Simulation summary

Crystal & Space group & Case & Theory & Result \\
\hline
Zr3PdNiCuAl3 & P-6 & +1.5% isotropic strain within the (11-20) plane & HSEsol+SOC & calculated band gap E_g 0.00 eV \\
Cd2ZnS3 & P3m1 & - & MACE-MPA-0 (machine-learned potential) & average volume per atom 24.2 Å³ per atom \\